{"compound": "P42/nmc ZrO2(100) on F-43m BP(110)", "method": "r2SCAN+rVV10", "work of separation [J/m²]": 1.32, "shortest distance across [Å]": 1.39, "interface dipole [eV]": -1.64}
{"compound": "copper gallium sulfide (101) covered by calcium orthogermanate (010)", "method": "r2SCAN+rVV10 with HSE06 band edges", "valence offset (film less substrate) [eV]": -3.12, "conduction offset (film less substrate) [eV]": 0.145}
{"compound": "trimolybdenum silicide (111)/red lead (110) interface", "method": "r2SCAN+rVV10", "remark": "this method failed a lab check: work of separation", "work of separation [J/m²]": 3.18}
{"compound": "Ga0.8125Al0.1875Sb/InSb0.1875As0.8125 heterojunction on InAs(001)", "method": "HSE06 + SOC", "electron barrier from the first layer into the second [eV]": -0.994, "hole barrier from the first layer into the second [eV]": 0.295, "computed first layer's gap [eV]": 0.810, "computed second layer's gap [eV]": 0.112}
{"compound": "lithium (100)/dinickel silicide (001) interface", "method": "r2SCAN+rVV10", "work of separation [J/m²]": 2.60, "shortest distance across [Å]": 2.36, "contact potential [eV]": -1.71}
{"compound": "hexagonal molybdenum ditelluride (0001) covered by indium monoselenide (0001) (P-6m2)", "method": "r2SCAN+rVV10 with HSE06 band edges", "valence offset (film less substrate) [eV]": -0.455, "conduction offset (film less substrate) [eV]": -0.562}
{"compound": "scandium aluminate (001) covered by strontium pyroborate (101)", "method": "r2SCAN+rVV10 with HSE06 band edges", "valence offset (film less substrate) [eV]": -0.602, "conduction offset (film less substrate) [eV]": -0.970}
{"compound": "orthorhombic bismuth vanadate (001) covered by BaAgSb (10-12)", "method": "r2SCAN+rVV10 with HSE06 band edges", "valence offset (film less substrate) [eV]": 3.71, "conduction offset (film less substrate) [eV]": 0.514}
{"compound": "aluminum antimonide/Al0.125In0.875As heterojunction on AlSb(001)", "method": "HSE06 + SOC", "electron barrier from the first layer into the second [eV]": -1.32, "hole barrier from the first layer into the second [eV]": 0.129, "computed first layer's gap [eV]": 1.54, "computed second layer's gap [eV]": 0.349}
{"compound": "zinc cyanamide (110) covered by CaZn2As2 (10-11)", "method": "r2SCAN+rVV10 with HSE06 band edges", "valence offset (film less substrate) [eV]": 2.88, "conduction offset (film less substrate) [eV]": -0.827}
{"compound": "hafnium tritelluride (001)/calcium hydride (011) interface", "method": "r2SCAN+rVV10 with HSE06 band edges", "remark": "this method failed a lab check: a barrier's change between two metals on one substrate", "electron barrier [eV]": 3.48, "hole barrier [eV]": 0.651}
{"compound": "gallium arsenide/In0.5625Al0.4375As0.5P0.5 heterojunction on GaAs(001)", "method": "HSE06 + SOC", "electron barrier from the first layer into the second [eV]": 0.239, "hole barrier from the first layer into the second [eV]": 0.330, "computed first layer's gap [eV]": 1.30, "computed second layer's gap [eV]": 1.87}